- GaSc<sub>3</sub>O<sub>6</sub> [Ia-3]: G0W0 with spin-orbit coupling calculated band-gap energy 5.0 eV
- CdLaAsO [P4/nmm]: derived from AMSET without the carriers' screening of phonons (r2SCAN's bands fitted to HSE06's, with spin-orbit coupling), and from the phonons' Boltzmann equation (r2SCAN) maximum p-type thermoelectric figure of merit at 900 K (κ<sub>L</sub> scaled from 300 K) 0.59
- Mg<sub>2</sub>NaKSi<sub>4</sub>O<sub>10</sub>F<sub>2</sub> [C2/m]: DFT (PBEsol) formation enthalpy -2.9 eV/atom
- HgRb<sub>2</sub>AsI<sub>6</sub> [Fm-3m]: r2SCAN+rVV10 density 4.94 g/cm3, decomposition energy (negative if stable) 72 meV atom⁻¹, cohesive energy 2.20 eV/atom, DOS(E<sub>F</sub>) 0.19 per eV per atom